First-principles data

Compound & System & Method & Remark & Electron affinity [eV] \\
\hline
TiSn2S6 & sheet & TPSS & - & 5.85 \\
Ge2MoCrTe6 & sheet & DFT (PBE) & - & 4.80 \\
ordered WSe1.5S0.5 & two-dimensional (2D) nanosheet & HSE06@PBE & doubtful & 3.47 \\
WO2 (tungsten(IV) oxide) & two-dimensional (2D) nanosheet & rev-vdW-DF2 & - & 5.47 \\